Q: What does r2SCAN molecular dynamics give for one impact of a neutral 25 eV Kr atom on uncovered Ru(0001) substrate (at normal incidence, lateral offsets 0.77 Å from Ru at the top and 1.30 Å from Ru 2.0 Å down from the top, surface at 0 K) (remark: one trajectory, not a mean)?
A: The KE of reflected Kr is 4.98 eV, the ratio of outgoing to incoming kinetic energy for scattered krypton is 19.9 %, the polar emission angle of reflected krypton, measured from the target normal is 24 ° and the total scattering angle of reflected Kr with respect to the incident beam direction is 156 °.